DFT results

| Formula | System | Functional | Remark | dNN of Cl [Å] | CN of Cl |
|---|---|---|---|---|---|
| an extra Cl atom in amorphous W2C | mean over cells, at the highest saddle of the easiest endless path | r2SCAN | a learned potential made the glass | 2.31 | 6.7 |
| additional Cl atom in a-Al60Ti40 | mean over cells, at the most stable site | r2SCAN | a most stable site has a host atom moved to another place, and a lower one may have been missed; a learned potential made the glass | 2.36 | 4.7 |